A nearest-neighbor S$_\text{O}$–Zr$_\text{Si}$ pair in alpha-quartz silicon(IV) oxide (space group P3$_2$21) (net spin 0 μB at charge 0 and 1 μB at charge -1) was studied in DD-r²SCAN (remark: such values missed their lab check), where its vertical emission energy if radiative (electron capture at charge 0) equals 0.65 eV, its vertical photoionization energy (electron release from charge -1) equals 3.19 eV, its vertical emission energy if radiative (hole capture at charge -1) equals 7.39 eV and its vertical photoionization energy (hole release from charge 0) equals 9.93 eV.
Within HSE06-D3(BJ)//r²SCAN+rVV10, the etch step *Zr + *OH + HI(g) → *Zr-I + H2O(g) (HI turning OH into H2O) on hydroxylated monoclinic ZrO2(001), with 7.5 bridging OH per nm² (1.07 nm² cell) (remark: not checked against measurements; a barrierless path may exist) is found to have an activation barrier (from the adsorbed state) of 0.10 eV, a transition-state energy (relative to the separated reactants) of -0.45 eV, a reverse barrier (from the adsorbed products) of 0.77 eV and an overall barrier (largest rise from any state to a later one, desorption included) of 1.11 eV.
Within r²SCAN, IrO2 (space group P42/mnm) (rutile-type structure, in shear on (001) along [010], other stresses relaxed) (remark: run without spin, though a magnetic state lies lower at the highest stress) is found to have a distance between the Ir-O neighbours that the load stretches most (at 35.9% shear strain) of 2.097 Å, a distance between the Ir-O neighbours that the load stretches most (at 36.8% shear strain) of 2.088 Å and a distance between the Ir-O neighbours that the load stretches most (at 38.5% shear strain) of 2.073 Å.
Within transition-state theory with Eckart tunneling on ωB97M-V//ωB97X-D3(BJ), the gas-phase abstraction Sc(Me-amd)3 + CH3 → Sc(CH3NC(CH2)NCH3)(Me-amd)2 + CH4 (Me-amd: N,N'-dimethylacetamidinate) (remark: not checked against measurements) is found to have a log10 of the reaction probability per collision (100 °C, high-pressure limit) of -9.0, a log10 of the reaction probability per collision (200 °C, high-pressure limit) of -8.2, a log10 of the reaction probability per collision (300 °C, high-pressure limit) of -7.6 and a log10 of the reaction probability per collision (400 °C, high-pressure limit) of -7.1.